First-principles data

With BEEF-vdW, we obtain for orthorhombic ordered Ag2ZnIn0.5Ga0.5 (space group #65) a formation energy per atom of 0.0 eV atom⁻¹.
Calculations on rhombohedral Ba3Lu4O9 (space group #155) with LDA (remark: doubtful: it includes the strain energy of another functional's geometry) yield a formation energy per atom of -3.6 eV atom⁻¹.
Calculations on rhombohedral HfCdNAs (space group #166) with r2SCAN yield a formation energy per atom of -0.9 eV atom⁻¹.
With PET-OMat-S (machine-learned potential), we obtain for monoclinic HgZn2Se3 (space group #9) a formation energy per atom of -0.5 eV atom⁻¹.
With PBEsol, we obtain for monoclinic TlCu3SeS (space group #12) a formation energy per atom of -0.2 eV atom⁻¹.
With LDA, we obtain for orthorhombic LiInSi2O6 (space group #21) (remark: doubtful: it includes the strain energy of another functional's geometry) a formation energy per atom of -2.6 eV atom⁻¹.
Calculations on orthorhombic ordered KAuSe0.5S1.5 (space group #38) with r²SCAN+D3(BJ) (remark: doubtful: it includes the strain energy of another functional's geometry) yield a formation energy per atom of -0.7 eV atom⁻¹.
With LDA, we obtain for tetragonal RbKMgGeO4 (space group #82) a formation energy per atom of -2.3 eV atom⁻¹.